Computed values

A free-standing 1.1 nm thick (100) film of cubic CoSi (space group #198) (film of 20 atomic layers, two mixed Co/Si surfaces cut 0.87 Å above the underlying Co/Si layer, top surface covered with an ordered hydrogen adlayer of 5.2 atoms nm⁻²) was studied in PBEsol on rescaled r2SCAN geometries (remark: functionals differ widely on its moments), where its largest atomic magnetic moment equals 0.50 μB, its lowest atomic magnetic moment (negative if opposed to the largest) equals -0.04 μB and its net sum of the atomic magnetic moments (per 21-atom cell) equals 0.42 μB.
A free-standing 0.59 nm thick (001) film of tetragonal NbAs (space group #109) (Nb-terminated upper face, dissimilar lower face, 4 atomic layers) was studied in PBEsol on rescaled r2SCAN geometries, where its largest atomic magnetic moment equals 0.90 μB, its lowest atomic magnetic moment (negative if opposed to the largest) equals -0.02 μB and its net sum of the atomic magnetic moments (per 4-atom cell) equals 0.96 μB.
A free-standing 0.23 nm thick (110) film of MoSi2 (space group I4/mmm) (1 atomic layer) was studied in PBEsol on rescaled r2SCAN geometries, where its largest atomic magnetic moment equals 1.63 μB, its lowest atomic magnetic moment (negative if opposed to the largest) equals -0.03 μB and its net sum of the atomic magnetic moments (per 3-atom cell) equals 1.57 μB.
A free-standing 0.75 nm diameter [111] nanowire of cubic Nb (space group #229) (7 atoms in one repeat length) was studied in RPBE on rescaled r2SCAN geometries, where its largest atomic magnetic moment equals 0.24 μB, its lowest atomic magnetic moment (negative if opposed to the largest) equals -0.07 μB and its net sum of the atomic magnetic moments (per 7-atom cell) equals 1.37 μB.
Within PBEsol on rescaled r2SCAN geometries, a free-standing 1.22 nm thick (11-20) film of hexagonal Ru (space group #194) (9 monolayers) (remark: functionals differ widely on its moments) is found to have a largest atomic magnetic moment of 0.00 μB.
Within r²SCAN, cleavage through a sheet of In on Si sites in the (111) plane of cubic Si (space group #227) (1.95 In atoms/nm² (1 per 4 primitive surface cells), charge-neutral supercell, cleaved between atomic layers 2.36 Å apart) is found to have a largest atomic magnetic moment (at a rigid opening of 1.4 Å) of 0.09 μB, a largest atomic magnetic moment (at a rigid opening of 2.2 Å) of 0.24 μB and a largest atomic magnetic moment (rigidly separated, far apart) of 0.25 μB.
A free-standing 3.06 nm thick (111) film of cubic TiN (space group #225) (25 atomic layers, symmetric Ti termination) was studied in RPBE on rescaled r2SCAN geometries, where its largest atomic magnetic moment equals 0.43 μB, its lowest atomic magnetic moment (negative if opposed to the largest) equals -0.08 μB and its net sum of the atomic magnetic moments (per 25-atom cell) equals 0.70 μB.
Within r²SCAN, a free-standing 0.44 nm thick (100) film of orthorhombic Ru2Si (space group #62) (atomic layers: 10, termination: Ru on Si (both surfaces), as-cut outer layer spacing: 0.18 Å) (remark: magnetic here, unlike the bulk, perhaps spuriously; functionals differ widely on its moments; a lower magnetic state may have been missed) is found to have a largest atomic magnetic moment of 0.38 μB, a lowest atomic magnetic moment (negative if opposed to the largest) of -0.02 μB and a net sum of the atomic magnetic moments (per 10-atom cell) of 1.62 μB.
A free-standing 0.87 nm diameter [0001] nanowire of hexagonal TaN (space group #187) (16 atoms per unit cell, composition Ta8N8) was studied in r²SCAN (remark: magnetic here, unlike the bulk, perhaps spuriously; another spin state competes), where its largest atomic magnetic moment equals 0.49 μB, its lowest atomic magnetic moment (negative if opposed to the largest) equals -0.35 μB and its net sum of the atomic magnetic moments (per 16-atom cell) equals 0.31 μB.
Within r²SCAN, a free-standing 1.02 nm thick (100) film of RuSi (space group Pm-3m) (7 atomic layers, both faces Si-terminated) (remark: magnetic here, unlike the bulk, perhaps spuriously; functionals differ widely on its moments) is found to have a largest atomic magnetic moment of 0.14 μB, a lowest atomic magnetic moment (negative if opposed to the largest) of 0.00 μB and a net sum of the atomic magnetic moments (per 7-atom cell) of 0.60 μB.
A free-standing 1.19 nm diameter [10-10] nanowire of hexagonal WC (space group #187) (54 atoms per unit cell, composition W27C27) was studied in RPBE on rescaled r2SCAN geometries, where its largest atomic magnetic moment equals 0.18 μB, its lowest atomic magnetic moment (negative if opposed to the largest) equals 0.00 μB and its net sum of the atomic magnetic moments (per 54-atom cell) equals 0.69 μB.
Within RPBE on rescaled r2SCAN geometries, a free-standing 0.87 nm diameter [10-10] nanowire of hexagonal Os (space group #194) (20 atoms in one repeat length) (remark: functionals differ widely on its moments) is found to have a largest atomic magnetic moment of 0.00 μB.
A free-standing 1.56 nm diameter [111] nanowire of cubic RuAl (space group #221) (74 atoms per unit cell, composition Al37Ru37) was studied in RPBE on rescaled r2SCAN geometries (remark: functionals differ widely on its moments), where its largest atomic magnetic moment equals 0.26 μB, its lowest atomic magnetic moment (negative if opposed to the largest) equals -0.02 μB and its net sum of the atomic magnetic moments (per 74-atom cell) equals 3.28 μB.
A free-standing 0.67 nm thick (110) film of Rh (space group Fm-3m) (5 atomic layers) was studied in RPBE on rescaled r2SCAN geometries (remark: functionals differ widely on its moments), where its largest atomic magnetic moment equals 0.20 μB, its lowest atomic magnetic moment (negative if opposed to the largest) equals 0.02 μB and its net sum of the atomic magnetic moments (per 5-atom cell) equals 0.74 μB.
A free-standing 1.27 nm thick (100) film of cubic CoAl (space group #221) (9 atomic layers, symmetric Al termination) was studied in PBEsol, where its largest atomic magnetic moment equals 0.49 μB, its lowest atomic magnetic moment (negative if opposed to the largest) equals 0.00 μB and its net sum of the atomic magnetic moments (per 9-atom cell) equals 1.30 μB.
A free-standing 1.39 nm thick (0001) film of hexagonal Co (space group #194) (7 monolayers) was studied in r2SCAN on rescaled PBEsol geometries, where its largest atomic magnetic moment equals 1.89 μB, its lowest atomic magnetic moment (negative if opposed to the largest) equals 1.81 μB and its net sum of the atomic magnetic moments (per 7-atom cell) equals 12.85 μB.
A free-standing 0.79 nm diameter [100] nanowire of tetragonal Al3Ti (space group #139) (D022 structure, 12 atoms per repeat, as Al9Ti3) was studied in r²SCAN (remark: magnetic here, unlike the bulk, perhaps spuriously), where its largest atomic magnetic moment equals 1.57 μB, its lowest atomic magnetic moment (negative if opposed to the largest) equals -0.04 μB and its net sum of the atomic magnetic moments (per 12-atom cell) equals 3.31 μB.
A free-standing 0.68 nm thick (110) film of Ir (space group Fm-3m) (5 atomic layers, with 9.5 F atoms/nm² adsorbed in an ordered layer on the top face) was studied in RPBE on rescaled r2SCAN geometries (remark: functionals differ widely on its moments), where its largest atomic magnetic moment equals 0.00 μB.
A free-standing 1.09 nm thick (112) film of TaP (space group I41md) (10 atomic layers, unlike faces with the top one Ta-terminated) was studied in r²SCAN (remark: magnetic here, unlike the bulk, perhaps spuriously; functionals differ widely on its moments), where its largest atomic magnetic moment equals 0.45 μB, its lowest atomic magnetic moment (negative if opposed to the largest) equals -0.01 μB and its net sum of the atomic magnetic moments (per 20-atom cell) equals 1.00 μB.
Within RPBE on rescaled r2SCAN geometries, a free-standing 0.83 nm diameter [110] nanowire of cubic Ta (space group #229) (14 atoms in one repeat length) (remark: functionals differ widely on its moments) is found to have a largest atomic magnetic moment of 0.00 μB.
Within RPBE on rescaled r2SCAN geometries, a free-standing 0.81 nm diameter [110] nanowire of cubic ZrN (space group #225) (14 atoms per unit cell, composition Zr7N7) is found to have a largest atomic magnetic moment of 0.45 μB, a lowest atomic magnetic moment (negative if opposed to the largest) of 0.00 μB and a net sum of the atomic magnetic moments (per 14-atom cell) of 1.08 μB.
A free-standing 0.58 nm diameter [2-1-10] nanowire of hexagonal MoP (space group #187) (6 atoms per unit cell, composition Mo3P3) was studied in PBEsol on rescaled r2SCAN geometries (remark: functionals differ widely on its moments; its moments gain little, and may vanish with more k-points), where its largest atomic magnetic moment equals 0.00 μB.
Cleavage on the (110) plane of cubic Fe (space group #229) (bulk interplanar distance at the cut d = 1.97 Å) was studied in PBEsol, where its largest atomic magnetic moment (at a rigid opening of 0.15 Å) equals 2.19 μB, its largest atomic magnetic moment (at a rigid opening of 0.3 Å) equals 2.26 μB, its largest atomic magnetic moment (at a rigid opening of 0.45 Å) equals 2.32 μB, its largest atomic magnetic moment (at a rigid opening of 0.6 Å) equals 2.35 μB, its largest atomic magnetic moment (at a rigid opening of 0.8 Å) equals 2.39 μB and its largest atomic magnetic moment (at a rigid opening of 1.05 Å) equals 2.42 μB.
Within r²SCAN, a free-standing 0.45 nm thick (100) film of cubic RhAl (space group #221) (3 atomic layers, symmetric Al termination) (remark: the relaxation wasn't fully converged; magnetic here, unlike the bulk, perhaps spuriously; functionals differ widely on its moments) is found to have a largest atomic magnetic moment of 0.44 μB, a lowest atomic magnetic moment (negative if opposed to the largest) of 0.08 μB and a net sum of the atomic magnetic moments (per 3-atom cell) of 0.60 μB.